DFT results

- rhombohedral Cs<sub>3</sub>Na<sub>3</sub>PbBr<sub>8</sub> in R-3m: r2SCAN+rVV10 electron density of states mass 0.92 m_e, effective density of conduction states at 300 K 2.2e+19 per cm³, distance to the next conduction band 0.44 eV, hole mass 2.9 m_e, hole density of states mass 7.7 m_e, effective density of valence states at 300 K 5.4e+20 per cm³
- tetragonal BaMg<sub>2</sub>Si in P4/nmm: r²SCAN formation energy -0.27 eV/atom
- rhombohedral BaSr<sub>3</sub> in R-3m: r²SCAN mean Bader basin volume (Ba) 54.2 Å³, mean Bader basin volume (Sr) 58.9 Å³
- Nb4Sn2CN in P-3m1: r²SCAN theoretical band gap 0.00 eV
- C8H2Ag5N5O9 in P-1: r2SCAN+rVV10 theoretical band gap 1.88 eV
- monoclinic YTiS<sub>3</sub> in P2<sub>1</sub>/c: r²SCAN states at the Fermi level 0.040 per eV per atom
- SrMg11Au in C2/m: r²SCAN plasma frequency 4.73 eV, rms Fermi velocity 6.56 ×10⁵ m/s, resistivity times mean free path 15.6 ×10⁻¹⁶ Ω m², lowest plasma frequency 4.57 eV, highest plasma frequency 5.02 eV, resistivity times mean free path along best axis 14.9 ×10⁻¹⁶ Ω m²
- tetragonal Ag<sub>2</sub>MgSnS<sub>4</sub> in I-4: r²SCAN gap slope with pressure 22.9 meV/GPa, theoretical gap slope with log volume -1.30 eV, theoretical least direct gap slope with log volume -1.30 eV, hydrostatic bulk modulus 56.7 GPa